Calculated properties

r²SCAN+rVV10 gives orthorhombic AgSeY (No. 62) a density of 6.48 g/cm³, an energy above competing phases of 248 meV/atom, a cohesive energy of 4.54 eV/atom and a states at Fermi level of 0.03 per eV per atom. r²SCAN+rVV10 gives tetragonal Al5Hg2Rb8Te16V (No. 111) a density of 5.04 g/cm³, an energy above competing phases of 44 meV/atom and a cohesive energy of 3.08 eV/atom. r²SCAN predicts that monoclinic GdLi2NO3Si (No. 8) has a density of 5.25 g/cm³, an energy above competing phases of 80 meV/atom and a cohesive energy of 5.64 eV/atom. r²SCAN gives Rh3Ir5 (P4/mmm) a density of 18.79 g/cm³, an energy above competing phases of 12 meV/atom, a cohesive energy of 6.51 eV/atom and a states at Fermi level of 0.99 per eV per atom. r²SCAN+rVV10 predicts that AcCl3 (P63/m) has a density of 4.84 g/cm³, an energy above competing phases of -1471 meV/atom and a cohesive energy of 4.91 eV/atom. Experimentally, it has a density of 4.81 g/cm³. r²SCAN+rVV10 gives Cs4BiSbO5 (P-1) a density of 5.44 g/cm³ and a cohesive energy of 3.64 eV/atom. r²SCAN gives cubic SnWO4 (tin tungstate) (No. 198) a density of 6.10 g/cm³, an energy above competing phases of 28 meV/atom and a cohesive energy of 5.76 eV/atom. r²SCANh gives rhombohedral Al31As31AuI (No. 160) a density of 3.92 g/cm³. r²SCAN gives TiPt6Sb (R-3m) a density of 17.50 g/cm³, a cohesive energy of 5.68 eV/atom and a states at Fermi level of 0.597 per eV per atom. r²SCAN gives Ag3TaTe4 (I-42m) a density of 6.55 g/cm³, an energy above competing phases of 129 meV/atom and a cohesive energy of 3.34 eV/atom. r²SCAN gives rhombohedral N3O2TlZr4 (No. 166) a density of 7.53 g/cm³, a cohesive energy of 6.63 eV/atom and a states at Fermi level of 0.323 per eV per atom. r²SCAN gives La2OS (R-3m) a density of 6.42 g/cm³, an energy above competing phases of 83 meV/atom, a cohesive energy of 6.10 eV/atom and a states at Fermi level of 0.27 per eV per atom. r²SCAN predicts that orthorhombic Ba2IrO5 (No. 62) has a density of 7.53 g/cm³, an energy above competing phases of -19 meV/atom and a cohesive energy of 5.24 eV/atom. r²SCAN+D4 predicts that GaF3 (P63/mmc) has a density of 3.61 g/cm³ and an energy above competing phases of 323 meV/atom. As measured, GaF3 (rhombohedral, R-3c) has a density of 4.47 g/cm³. r²SCAN predicts that orthorhombic CrGd2Mo2O12 (No. 32) has a density of 4.41 g/cm³, an energy above competing phases of 9 meV/atom and a cohesive energy of 5.96 eV/atom. r²SCAN+rVV10 predicts that hexagonal HgTe (mercury telluride) (No. 180) has a density of 8.79 g/cm³, an energy above competing phases of 50 meV/atom, a cohesive energy of 1.73 eV/atom and a states at Fermi level of 0.02 per eV per atom. When HgTe (F-43m) is measured, the density is 8.17 g/cm³ and the cohesive energy is 1.6 eV per atom (298 K).